DFT results

Al3Ag2Sr in P6/mmm / HSE06 / density of states N(E) averaged over approximately E_F ± 0.2 eV: 0.208 states/eV per atom